DFT results

Compound & System & Theory & Remark & Result \\
\hline
Al on Hf's site in a stack of monoclinic HfO2(010) between TiN(001) electrodes & 8.5 Å from the electrode's outer plane at interface 1, in the monoclinic HfO2, at a site bonded to 7 O, 9.4×10¹³ per cm² & DFT (r2SCAN) & one site in one model & q at E_F of the electrode -1 e; number of electrons the electrode gains from the defect, from Bader analysis -0.45; Q_Bader(Al) 2.59 e; distance from the Al atom to its nearest bonded neighbour, O 1.84 angstrom \\
interstitial O in a stack of amorphous ZrO2 between TiN(001) electrodes with 5.2 more O per nm² & 9.1 Å from the electrode's outer plane at interface 2, in the amorphous ZrO2, 8.6×10¹³ per cm² & DFT (r2SCAN) & one site in one model; the defect moves or rebonds away from this site & q at E_F of the electrode -2 e; number of electrons the electrode gains from the defect, from Bader analysis -0.65; Q_Bader(O) -1.28 e; distance from the O atom to its nearest bonded neighbour, Zr 1.97 angstrom \\